Q: What does harmonic transition-state theory on r2SCAN+rVV10//rev-vdW-DF2 give for the Langmuir–Hinshelwood step CH3OH* + O* → CH3O* + OH* on the (110) surface of Mo precovered with 6.2 O per nm² (1.12 nm² cell) (remark: the same calculation in rev-vdW-DF2 missed its lab check on clean surfaces' barriers)?
A: The log10 of the forward rate constant in s⁻¹ at 200 °C, per site at unit coverages is 9.9, the log10 of the forward rate constant in s⁻¹ at 300 °C, per site at unit coverages is 10.5, the log10 of the forward rate constant in s⁻¹ at 400 °C, per site at unit coverages is 10.8 and the log10(k_rev/s⁻¹) at 300 °C, per site at unit coverages is 5.2.

Task: estimate the harmonic transition-state theory on rev-vdW-DF2 result for SiHCl3* → SiHCl2* + Cl* on Rh(100) (remark: this method missed its lab check on barriers; it probably has a faster way to split; further bonds break past the saddle).
Answer: 200 °C forward rate constant, log10(k/s⁻¹) 11.3, 300 °C forward rate constant, log10(k/s⁻¹) 11.5, 400 °C forward rate constant, log10(k/s⁻¹) 11.6, log10(k_rev/s⁻¹) at 300 °C, per site at unit coverages -6.4 and log10 of the reaction probability per gas-surface collision at 300 °C -0.1